Calculated properties

Mo₃O in P-31c, trigonal, pressurized to 4.5 GPa by GGA-PBEsol → cell length a 4.939 Å, lattice constant c 9.746 Å, D_calc 9.801 g/cc, average distance from each atom to its closest neighbor 2.144 Å, shortest center-to-vertex distance in the O coordination polyhedron 2.139 Å, longest O–X distance (X = first-shell neighbor) 2.175 Å
BiSb₃Se₂Te₃S in Cm, monoclinic by PBE+D3(BJ) → cell length a 19.77 Å, lattice constant b 4.160 Å, lattice constant c 7.147 Å, D_calc 6.548 g/cc, average distance from each atom to its closest neighbor 2.867 Å, cell angle beta (conventional cell) 98.12 deg